## reaction MoHCp(CO)3* → MoH(CO)3* + (Cp)* on Mo(110)
optB88-vdW//rev-vdW-DF2 results
remark: this method puts whole depositions too far uphill
reaction energy (each species adsorbed separately): -0.07 eV

## one gold atom on a suspended hexagonal BN single layer with one nitrogen monovacancy, relaxed adsorption geometry, approach from above
r²SCAN+rVV10 results
remark: this method missed its lab check
height above the sheet's mid-plane: 1.84 Å

## amorphous InGaZnO<sub>4</sub> cooled from the melt at 3 K/ps, 96 O atoms, melt-quench model no. 2, without defects
HSE06 on r²SCAN geometries results
remark: such values missed their lab check; a learned potential made the glass
mean size of the quadrupole coupling C_Q of ¹⁷O (over all): 4.00 MHz
mean size of the quadrupole coupling C_Q of ¹⁷O (over the 54 bonded to 3 metals): 4.95 MHz
mean size of the quadrupole coupling C_Q of ¹⁷O (over the 42 bonded to 4 metals): 2.78 MHz

## NF3 adsorbed on bare θ-TaN(0001), ending in Ta, coverage 1.12 per nm², reacted: split into N (on Ta) and 3 × F (on Ta), 3 F-N bonds opened
r²SCAN+rVV10 results
remark: this method missed its lab check; the surface is metastable, as it has a lower form; other products may be lower
reactive adsorption energy from the gas (negative if exothermic): -16.78 eV

## amorphous Al<sub>2</sub>O<sub>3</sub> with 7.2×10¹⁴ OH/cm², reaction Mo(cht)(CO)3 → Mo(cht)(CO)2* + CO (Mo(cht)(CO)3 = tricarbonyl(cycloheptatriene)molybdenum) at a full inhibitor layer of (dimethylamino)trimethylsilane (bound by SiMe3(NMe2) + H* → SiC3H9* + C2H7N; 2.7 per nm²), less one molecule per cell,, supercell area of 1.11 nm²
HSE06-D3(BJ)//r²SCAN+rVV10 results
remark: not checked against measurements; an unconfirmed saddle; one patch of a glass that a learned potential made; the slab has a lower form
transition-state energy (relative to the separated reactants): 0.68 eV
activation barrier (from the adsorbed state): 1.72 eV
shift of the transition-state energy by the inhibitor (inhibited less uninhibited surface, each at its best site): 0.41 eV

## strontium-doped HfO<sub>2</sub>, antipolar orthorhombic phase (Pbca), 6.25% of cation sites doped, 3.12% of oxygen sites vacant as compensation, cell and ions relaxed to zero stress, single Hf<sub>30</sub>Sr<sub>2</sub>O<sub>62</sub> SQS cell
r²SCAN results
remark: not checked against measurements
shortest edge of the pseudocubic cell: 5.040 Å
middle edge of the pseudocubic cell: 5.138 Å
longest edge of the pseudocubic cell: 5.222 Å

## amorphous SiO<sub>2</sub> with 4.1×10¹⁴ OH/cm², reaction Mo(cht)(CO)3 → Mo(cht)(CO)2* + CO (Mo(cht)(CO)3 = tricarbonyl(cycloheptatriene)molybdenum) at a full inhibitor layer of acetic acid (bound by AcOH + OH* → C2H3O2* + H2O; 3.4 per nm²), less one molecule per cell,, surface cell area 1.45 nm², p = 10 Pa
transition-state theory on ωB97M-V//r²SCAN+rVV10 results
remark: not checked against measurements; from a constrained structure, not a true saddle; one patch of a glass that a learned potential made; the slab has a lower form; with estimated vibrations
log10 of the rate constant of the reaction from the adsorbed state in s⁻¹ (250 °C): -7.7

## bare W(110), bis(cyclopentadienyl)dimethylhafnium adsorbed on a full inhibitor layer of pyridine (bound by pyridine → C5H4N* + ½ H2; 4.7 per nm²), less one molecule per cell,, 1.48 nm² cell
optB88-vdW//r²SCAN+rVV10 results
remark: not checked against measurements
molecular adsorption energy (negative if bound): -1.11 eV

## AlNi (Pm-3m, #221), Ni vacancy at an APB lying on the (110) plane, displacement vector 1/2[1-11], after lateral displacement from the ideal structure
RPBE on r²SCAN geometries results
remark: not checked against measurements; the reference site may not be converged
segregation energy (on the site nearest the fault plane, negative if bound): 0.352 eV
segregation energy (on the lowest site near the fault, negative if bound): -0.037 eV

## amorphous In-Ga-Zn oxide (In:Ga:Zn = 1:1:2), Zn atom (bonded to 4 O; 3.27 Å from the defect) at an O vacancy (charge 0; the missing O was bonded to 1 In, 1 Ga and 1 Zn; nearest metals Ga at 1.4 Å, In at 1.8 Å, Zn at 2.4 Å, Zn at 3.2 Å and Zn at 3.3 Å)
r²SCAN results
remark: not checked against measurements; a learned potential made the glass; with the core hole its sign may differ
initial-state Zn 1s binding-energy shift (relative to its element's mean in the defect-free film): -0.46 eV
initial-state Zn 1s binding-energy shift (relative to the same atom without the defect): -0.09 eV

## gas-phase dissociative electron attachment e⁻ + GeMe3(CH2tBu) → GeMe3 + CH2tBu⁻
r²SCAN-D4//ωB97X-D3(BJ) results
remark: not checked against measurements
thermochemical threshold energy at 0 K: 3.05 eV

## H-passivated Si<sub>0.75</sub>Ge<sub>0.25</sub>(001)-(2×1) strained to the Si lattice constant (−1.0%), reaction SiH4(g) + H* → SiH3* + H2(g) (exchange with a surface group; the molecule's Si atom gives one of its own H atoms to the leaving group, and takes the surface's) at a surface Si atom, surface supercell of 2.36 nm²
HSE06-D3(BJ)//r²SCAN+rVV10 results
remark: not checked against measurements; one random arrangement of the alloy
adsorption energy before reaction (negative if bound): -0.30 eV
reaction energy (from the separated reactants to the separated products): -0.28 eV
reaction energy (from the separated reactants to the adsorbed products, before desorption): -0.33 eV
desorption energy of the gaseous product: 0.05 eV

## β-Si3N4 (P63/m), Mn on Si's site, charge -1, spin 2, about Cs symmetry, nucleus: Si with 4 N at 1.69 to 1.75 Å, 3.1 Å from the atom with the most spin, mean of 2 alike
PBEsol on HSE06 geometries results
net spin on the atom (in its Voronoi cell): 0.016 electrons

## amorphous HfO2 with 6.7 OH per nm², reaction OH* + tBuCOOH → O2CtBu* + H2O (tBuCOOH = pivalic acid), 1.19 nm² cell, gas at 10 Pa
transition-state theory on optB88-vdW//r²SCAN+rVV10 results
remark: r2SCAN+rVV10 missed its lab check on sticking probabilities; an upper limit; no saddle was found; one patch of a glass that a learned potential made; other bonds change too; with estimated vibrations
log10 of the net rate per site in s⁻¹, ignoring competing reactions (150 °C): 4.4
log10 of the net rate per site in s⁻¹, ignoring competing reactions (250 °C): 4.4
log10 of the net rate per site in s⁻¹, ignoring competing reactions (350 °C): 4.3
log10 of the net rate per site in s⁻¹, ignoring competing reactions (450 °C): 4.3

## GaN, point defect As<sub>N</sub>, spin magnetic moments of 1 and 0 μB in charge states +1 and 0, respectively
HISS results
remark: such values missed their lab check
emission width at 0 K (electron capture at charge +1): 0.43 eV

## Al<sub>2</sub>Pt (Fm-3m, #225), (210) surface, outer planes as cut: Pt/Al2/Pt/Al2 at depths of 0.0/0.7/1.3/2.0 Å
RPBE//rev-vdW-DF2 results
remark: not checked against measurements
work function: 4.20 eV

## alpha-quartz GeO2 (P3121), B on Ge's site
r²SCAN results
Bader charge of the B atom (defect charge +1): 2.45 e
Bader charge of the B atom (defect charge -1): 2.46 e

## O-vacancy defect near the Hf<sub>0.5</sub>Zr<sub>0.5</sub>O<sub>2</sub>(100) (orthorhombic)/SiO<sub>2</sub> (amorphous) interface, 0.3 Å into the orthorhombic Hf0.5Zr0.5O2 from interface 1, at a site bonded to 1 Hf + 1 Si + 1 Zr
HSE results
remark: one site in one model; shallow levels aren't counted
stable charge with the Fermi level at the VBM of orthorhombic Hf0.5Zr0.5O2: 2 e
stable charge with the Fermi level at the CBM of orthorhombic Hf0.5Zr0.5O2: -2 e

## reaction [Co(H<sub>2</sub>O)<sub>6</sub>]²⁺ + C<sub>6</sub>H<sub>5</sub>O⁻ ⇌ [Co(C<sub>6</sub>H<sub>5</sub>O)(H<sub>2</sub>O)<sub>5</sub>]⁺ + H<sub>2</sub>O in aqueous solution, ligand, in any protonation state: phenolate
ωB97M-V/SMD//B3LYP-D4 with no outer waters results
remark: this method missed its lab check; the method's mean absolute error on like measurements is 8.1 log units
log10 of the binding constant at 25 °C: 8.9
standard Gibbs energy of reaction at 25 °C: -50.9 kJ/mol

## reaction Si(CF<sub>3</sub>)Cl<sub>2</sub>(g) + e⁻ → Si(CF<sub>3</sub>)Cl⁻(g) + Cl(g)
PBE0-D3(BJ)//ωB97X-D3(BJ) results
remark: not checked against measurements
thermochemical threshold energy at 0 K: 1.55 eV

## clean ruthenium (0001) surface, tetrakis(dimethylamido)hafnium adsorbed on a full inhibitor layer of acetylacetone (enol) (bound by Hacac → C5H7O2* + ½ H2; 2.5 per nm²), supercell area of 1.57 nm²
rev-vdW-DF2//r²SCAN+rVV10 results
remark: not checked against measurements
molecular adsorption energy (negative if bound): -0.83 eV

## gas-phase protolysis Ir(acac)(cod) + HI → Ir(cod)I + Hacac, Hacac: acetylacetone (enol), acac: acetylacetonate, cod: 1,5-cyclooctadiene
PW6B95-D3(BJ)//ωB97X-D3(BJ) results
remark: the same calculation in ωB97M-V missed its lab check on transition metals' reaction enthalpies
reaction enthalpy at 298 K: 33.7 kJ/mol

## bond scission in SiCl<sub>3</sub>CH<sub>3</sub>* yielding SiCl<sub>2</sub>CH<sub>3</sub>* + Cl* on hexagonal MoSi<sub>2</sub>(10-11) terminated by Si atoms
RPBE//rev-vdW-DF2 results
energy of the transition state relative to the gas-phase reactant: 1.37 eV

## freestanding Hf<sub>0.5</sub>Zr<sub>0.5</sub>O<sub>2</sub> membrane with (010) faces and 6 cation layers, derived from the polar oIII polymorph (Pca2_1), spontaneous polarization along c, Hf/Zr/Hf/Zr plane sequence, top and bottom surfaces each with 1 H<sub>2</sub>O added per 27 Å²
LDA on r²SCAN+rVV10 geometries results
remark: not checked against measurements
energy relative to the bulk monoclinic (P21/c) phase and free H2O at 0 K: 231.5 meV per cation
energy of the crystal that it was cut from relative to the bulk monoclinic (P21/c) phase: 43.3 meV per cation

## Si<sub>3</sub>N<sub>4</sub>/Al<sub>0.25</sub>Ga<sub>0.75</sub>N stack with interfaces on the polar Al<sub>0.25</sub>Ga<sub>0.75</sub>N faces, Si atom (bonded to 4 N at 1.71 to 1.78 Å; 5.9 Å from the defect's centre; 5.0 Å into the amorphous Si3N4 from the interface at the N face (000-1) of Al0.25Ga0.75N) at interstitial H (charge +1; 1.5 Å into the amorphous Si3N4 from the interface at the metal face (0001) of Al0.25Ga0.75N) in a stack
HSE06 ΔSCF results
remark: atoms' shifts narrowly missed their lab check; one small model of the interface; the frozen core made Si's shifts 12% too large in test molecules
core-level Si 2p binding-energy shift (relative to the mean line inside the amorphous Si3N4 without the defect): 0.27 eV

## the aqueous cleavage of the Si-O bond of Si(OH)2-O in the ring Si(OH)2O(Si(OH)2O)3 (a cluster model of SiO2) by HF2⁻, 3 further explicit waters, etchant at 1 mol/L, associative path
ωB97M-V/SMD//B3LYP-D4 results
remark: this method missed its lab check
Gibbs energy of the product complex relative to the separated reactants (25 °C): -21.5 kJ/mol

## surface decomposition of AlBr<sub>3</sub>* to AlBr<sub>2</sub>* + Br* on the Al termination of Al<sub>3</sub>Ta(110)
rev-vdW-DF2 results
remark: this method puts whole depositions too far uphill
reaction energy (each species adsorbed separately): 0.33 eV

## antipolar orthorhombic (Pbca) Hf0.5Zr0.5O2 with Ti on 6.25% of the cation sites, clamped to the polar phase's (001) plane at -1% biaxial strain, in its own lowest orientation, one quasi-random Hf15Zr15Ti2O64 cell
r²SCAN+rVV10 results
remark: not checked against measurements
energy relative to the polar Pca21 film: -20.2 meV per formula unit

## MgO (Fm-3m, #225), struck O lattice atom, struck atom bonded to 6 Mg, 35.7 eV transferred, single event, 184 atoms per cell, 0 K, initial momentum along [-0.38 0.53 1], 33° off the direction to a bonded atom, Mg lying 1.8 Å downrange at a lateral offset of 1.1 Å
r²SCAN molecular dynamics results
potential energy over the perfect crystal's (at 28.38 fs): 21.76 eV
potential energy over the perfect crystal's (at 42.57 fs): 25.24 eV
potential energy over the perfect crystal's (at 62.66 fs): 27.39 eV
potential energy over the perfect crystal's (at 93.98 fs): 20.77 eV
potential energy over the perfect crystal's (at 140.87 fs): 20.14 eV
potential energy over the perfect crystal's (at 209.51 fs): 18.30 eV

## Al(110) + 6.7 Cl/nm² (adsorbed on the bare surface), reaction 1/2 Cl2(g) → Cl(surface), cell area 0.90 nm²
RPBE//r²SCAN+rVV10 results
remark: r2SCAN+rVV10 missed its lab check
mean reaction energy (from zero up to this coverage): -2.01 eV
mean reaction energy (from 4.4 per nm² up to this coverage): -1.91 eV

## the gas-phase dissociative electron attachment e⁻ + Al(nBu)Cl2 → AlCl2⁻ + nBu
PBE0-D3(BJ)//ωB97X-D3(BJ) results
remark: not checked against measurements
thermochemical threshold energy at 0 K: 1.07 eV

## PdBaAs<sub>2</sub> (Cmcm, #63), DFT-r2SCAN optimised structure, c<sub>0</sub> < a<sub>0</sub> < b<sub>0</sub>
HSE06 + Boltzmann transport with a constant relaxation time results
remark: the same calculation in r2SCAN missed its lab check on Hall coefficients for a constant mean free path; may not be converged; so anisotropic that a polycrystal's value can lie far from the mean
ordinary weak-field Hall coefficient at 295 K (negative if electron-like) (field along a): -5.39 ×10⁻¹⁰ m³/C
ordinary weak-field Hall coefficient at 295 K (negative if electron-like) (field along b): 1.23 ×10⁻¹⁰ m³/C
ordinary weak-field Hall coefficient at 295 K (negative if electron-like) (field along c): 8.66 ×10⁻¹⁰ m³/C
ordinary weak-field Hall coefficient at 295 K (negative if electron-like) (averaged over directions): 1.50 ×10⁻¹⁰ m³/C